Simulation summary

* Zr$_{4}$SiC$_{2}$S (P$\bar{6}$m2): PBEsol E$_{f}$ -1.17 eV atom⁻¹
* ZnNiRuZr (F$\bar{4}$3m): PBEsol E$_{f}$ -0.36 eV atom⁻¹
* LaNiO3 (R-3c): HSE06 (remark: doubtful: it includes the strain energy of another functional's geometry) E$_{f}$ -2.40 eV atom⁻¹
* ZnZrSc$_{2}$ (P4/mmm): mBEEF E$_{f}$ -0.20 eV atom⁻¹
* GaCs$_{4}$I$_{5}$ (I4): SCAN (remark: doubtful: it includes the strain energy of another functional's geometry) E$_{f}$ -1.56 eV atom⁻¹
* Sn$_{4}$SiGe$_{3}$ (P3m1): PET-OMAD-S (machine-learned potential) E$_{f}$ 0.06 eV atom⁻¹
* Al$_{3}$GaIn$_{2}$As$_{6}$ (P3m1): PBEsol E$_{f}$ -0.30 eV atom⁻¹
* AlMg$_{2}$LiO$_{4}$ (I$\bar{4}$2m): PBEsol E$_{f}$ -2.68 eV atom⁻¹
* Ga$_{6}$Co$_{3}$Ru$_{2}$Fe (C2/m): HSE06 E$_{f}$ -0.13 eV atom⁻¹
* InScY$_{2}$N$_{4}$ (Cmmm): PBEsol E$_{f}$ -1.38 eV atom⁻¹
* FeCrF$_{6}$ (R$\bar{3}$): PBEsol (remark: not the ground state) E$_{f}$ -2.35 eV atom⁻¹
* Sn$_{2}$Mg$_{2}$Sr (I4/mmm): r2SCAN E$_{f}$ -0.51 eV atom⁻¹
* ZrSc$_{3}$ (P4/mmm): r²SCAN-L E$_{f}$ 0.03 eV atom⁻¹
* Na$_{2}$KSbO$_{4}$ (I$\bar{4}$2m): LDA E$_{f}$ -1.69 eV atom⁻¹
* Bi$_{3}$CdN (Pm$\bar{3}$m): MACE-MPA-0 (machine-learned potential) E$_{f}$ 0.54 eV atom⁻¹
* Al$_{5}$CoZr (P4/mmm): r2SCAN E$_{f}$ -0.51 eV atom⁻¹
* Ga$_{2}$SrPo$_{4}$ (I422): PET-MAD-S 1.6 (machine-learned potential) E$_{f}$ -0.66 eV atom⁻¹
* V$_{3}$TaTi$_{2}$C$_{4}$ (C2): PBEsol (remark: doubtful: it relaxed to a cell whose proportions differ from the given one's by over 8%) E$_{f}$ -0.70 eV atom⁻¹
* CdGaAlSeS2Te (P1): r2SCAN E$_{f}$ -0.84 eV atom⁻¹
* Sn$_{8}$PtZn$_{3}$ (Pm$\bar{3}$m): MS1 E$_{f}$ -0.08 eV atom⁻¹
* ScLiTe$_{2}$ (P$\bar{3}$m1): r2SCAN E$_{f}$ -1.41 eV atom⁻¹
* Pb$_{4}$SSe$_{2}$Te (Pmm2): PBEsol E$_{f}$ -0.47 eV atom⁻¹
* Al4BNAs4 (R3m): r²SCAN+SOC E$_{f}$ -0.38 eV atom⁻¹
* SbScSe$_{2}$Te (Cm): LDA (remark: doubtful: it includes the strain energy of another functional's geometry) E$_{f}$ -0.91 eV atom⁻¹